First-principles data

Q: What does PBEsol give for Si: the Si(001) surface with 2 F and 2 O added, structure 44c237?
A: The energy from the start is -1.73 eV.